DFT results

At the r²SCAN+rVV10 level, the reaction O-H* + HfCpCl3 → O-HfCl3* + CpH (HfCpCl3 = trichloro(cyclopentadienyl)hafnium) at a full inhibitor layer of acetic acid (bound by AcOH + OH* → C2H3O2* + H2O; 3.4 per nm²) on amorphous SiO2 surface with an OH density of 4.1 nm⁻² (surface cell area 1.45 nm²) (remark: one patch of a glass that a learned potential made; the slab has a lower form) shows a d(H–C) of the reacting pair at the TS of 1.54 Å, a d(Hf–O) of the reacting pair at the TS of 2.39 Å, a d(O–H) of the reacting pair at the TS of 1.19 Å, a reacting Hf-C distance at the transition state, shortest of 5 of 2.45 Å and a maximum reacting Hf-C separation at the transition state among 5 of 3.92 Å.